CuIn3(110) (P21/m) (t_film = 7.1 Å) was studied in PET-OMAD-S (machine-learned potential) (remark: doubtful), where its E_surf equals 0.63 J/m2.

Within PET-OMat-S (machine-learned potential), the (010) surface of VPd6Cu5 (Cmmm) (17.5 Å film) is found to have an E_surf of 1.48 J/m2.

Ca4Sb2N(100) (I4/mmm) (t_film = 7.1 Å) was studied in r2SCAN, where its E_surf equals 0.83 J/m2.

NaICl2(11-20) (P63/mmc) (t_film = 10.9 Å) was studied in r2SCAN, where its E_surf equals 0.12 J/m2.

Within TM, the (0001) surface of MnFe3 (P63/mmc) (3.9 Å film) (remark: doubtful: it includes the strain energy of another functional's geometry) is found to have an E_surf of 2.32 J/m2.

The (110) surface of Co2Ni3As2 (Ibam) (10.0 Å film) was studied in LDA (remark: doubtful: it includes the strain energy of another functional's geometry), where its E_surf equals 1.88 J/m2.

Within HSE06, Hf6CN2(11-20) (P-31m) (t_film = 11.1 Å) (remark: doubtful: it includes the strain energy of another functional's geometry) is found to have an E_surf of 2.65 J/m2.

Within PBEsol, CuBi3O6(110) (P2/m) (t_film = 12.6 Å) is found to have an E_surf of 0.41 J/m2.